Simulation summary

When Al2PSb (space group R3m, rhombohedral) (+1.2% shear strain between [1-100] and [11-20]) is calculated with DFT-PBEsol (remark: doubtful), the average electron effective mass is 0.16 mₑ.
We ran LAK on Hf2Ti3O10 (space group C2/m, monoclinic) and found that its average electron effective mass is 1.48 mₑ.
When LiInAsCl (space group R3m, rhombohedral) is calculated with RPBE, the average electron effective mass is 0.11 mₑ.
We ran DFT-PBEsol on PbMgS2 (space group R3m, rhombohedral) and found that its average electron effective mass is 0.54 mₑ.
When CdHfSi2O7 (space group C2) is calculated with DFT-PBE, the average electron effective mass is 0.49 mₑ.
We ran optB88-vdW on ScInN2 (space group P4/mmm, tetragonal) (remark: doubtful: the gap is so narrow that the bands may be inverted) and found that its average electron effective mass is 0.07 mₑ.
We ran PBE+D3(BJ)+SOC on a sheet of InSe (-0.75% biaxial strain in its plane) and found that its average electron effective mass is 0.18 mₑ.
We ran DFT-r2SCAN on InScAl2N4 (space group Cm, monoclinic) and found that its average electron effective mass is 0.28 mₑ.
We ran DFT-PBE on MgCdTe2 (space group P3m1, trigonal) (+3% shear strain between [1-100] and [0001]) and found that its average electron effective mass is 0.11 mₑ.
When BaTi2O5 (space group C2/m) (+3% biaxial strain in the (001) plane, other dimensions held) is calculated with DFT-PBE, the average electron effective mass is 0.96 mₑ.
We ran DFT (LDA) on K2Ca2AsP (space group P4mm, tetragonal) and found that its average electron effective mass is 0.29 mₑ.
When 33R-silicon carbide (space group R3m, rhombohedral) (+0.5% uniaxial strain along [1-100]) is calculated with DFT-PBE (remark: doubtful: the k-points may have missed a band edge, or a crossing of bands), the average electron effective mass is 0.50 mₑ. In experiments on unstrained SiC (phase not stated), the electron mass is 0.6 m_e.
When LaLuAl2O6 (space group P4/mmm, tetragonal) is calculated with DFT-PBE, the average electron effective mass is 0.53 mₑ.
When Cs6OBr4 (space group R-3c, rhombohedral) is calculated with DFT-PBEsol, the average electron effective mass is 0.36 mₑ.
When W4S3Se5 (space group Cm, monoclinic) (+1.5% biaxial strain in the (100) plane) is calculated with PBE+D3(BJ) (remark: doubtful), the average electron effective mass is 0.52 mₑ.
We ran DFT (LDA) on La2O2Se (space group P-3m1) (+1% biaxial strain in the (10-10) plane) (remark: doubtful) and found that its average electron effective mass is 0.78 mₑ.